Calculated properties

DFT (r2SCAN) run on Au2 Ce1 In1 in #225 (remark: doubtful) finished: average vF = 4.881 10⁵ m/s
DFT-PBEsol run on Mg1 Pb4 S3 Se2 in #139 (remark: without LO-TO splitting) finished: highest optical phonon frequency at Γ = 316 1/cm
DFT (r2SCAN) run on Ag2 Al2 Ni1 Rh1 Ti2 in #22 finished: cell volume per atom = 15 Å3/atom
DFT-PBEsol run on Cu2 S1 Si1 Te3 Zn1 in #7 finished: formation energy per atom = -0.2 eV per atom
PET-OMat-S (machine-learned potential) run on Pd5Li2Sb in I4/mmm finished: lowest optical phonon frequency at Γ (imaginary shown as negative) = 79.61 1/cm
DFT-PBEsol run on Cu1 In1 Mg2 S4 in #121 finished: bulk modulus = 66 GPa
MACE-MPA-0 (machine-learned potential) run on Cr5 In1 S8 in #12 finished: shear modulus (VRH average) = 27.20 GPa, Young's modulus (Voigt–Reuss–Hill average) = 68.97 GPa, νH = 0.268, vL (polycrystal) = 4.685 km s⁻¹, transverse sound velocity vt of the polycrystalline aggregate = 2.638 km s⁻¹, ΘD (elastic) = 326.6 K
HSE06+BSE run on Cs3 H3 Mo1 O3 in #146 finished: Eb^exc of the direct-exciton ground state = 1.807 eV, excitation energy of the lowest-lying bright excitonic state = 2.776 eV